Simulation summary

Crystal	Functional	Remark	per-path rate constant for adatom exchange with a surface atom at 25 °C [s⁻¹]	per-path rate constant for adatom exchange with a surface atom at 100 °C [s⁻¹]	per-path rate constant for adatom exchange with a surface atom at 250 °C [s⁻¹]	per-path rate constant for adatom exchange with a surface atom at 400 °C [s⁻¹]
isolated Cu adatom on a pseudomorphic Ru monolayer on Mo(110)	transition-state theory on PBEsol with r²SCAN+rVV10's prefactor	not checked against measurements; the added element's arrangement is assumed; the prefactor is assumed, and may be tenfold off	0.00098	1.3	5000	480000
single cobalt adatom on one pseudomorphic layer of Co on Cu(100)	transition-state theory on PBEsol	not checked against measurements; the added element's arrangement is assumed; the prefactor is assumed, and may be tenfold off	28000	1.2e+06	8.3e+07	8.8e+08
lone Cu adatom on the Ge-alloyed Ta(110) surface, with Ge in 25% of top-layer sites	transition-state theory on RPBE with r²SCAN+rVV10's prefactor	not checked against measurements; the clean slab's structure differs between functionals; the added element's arrangement is assumed; the prefactor is assumed, and may be tenfold off	380000	9.6e+06	3.8e+08	3e+09
lone Co adatom on the In-alloyed Ru(0001) surface, with In in 25% of top-layer sites	transition-state theory on r²SCAN+rVV10 with PBEsol's prefactor	not checked against measurements; the slab's magnetism may be an artefact; the added element's arrangement is assumed; the prefactor is assumed, and may be tenfold off	2.4e-16	1.1e-10	0.00032	1.2
lone Mo adatom on the In-alloyed W(110) surface, with In in 25% of top-layer sites	transition-state theory on PBEsol with r²SCAN+rVV10's prefactor	not checked against measurements; the added element's arrangement is assumed; the prefactor is assumed, and may be tenfold off	3.7e-29	8.2e-21	2.6e-11	5e-06